We ran r2SCAN+rVV10 on BaV2F12 (C2) and found that its elastic constant C44 is 0.6 GPa, its elastic constant C55 is 9.1 GPa, its elastic constant C66 is 7.8 GPa, its elastic constant C15 is -1.4 GPa, its elastic constant C25 is -0.3 GPa and its elastic constant C35 is -1.7 GPa.

When orthorhombic Mg2CuAu3 (Cmmm) is calculated with r2SCAN, the average Bader charge of Mg is 1.63 e, the average Bader charge of Cu is 0.28 e and the average Bader charge of Au is -1.18 e.

When trigonal CaRhTeO6 (P312) is calculated with r2SCAN, the occupation n_2p per O atom is 5.0 and the O 2p-band center vs. VBM (occupied states) is -3.58 eV.

When triclinic K2Pd(SO4)2 (P-1) is calculated with r2SCAN, the mean Bader atomic volume of potassium is 20.2 Å3, the mean Bader atomic volume of palladium is 20.2 Å3, the mean Bader atomic volume of sulfur is 3.6 Å3 and the mean Bader atomic volume of oxygen is 16.5 Å3.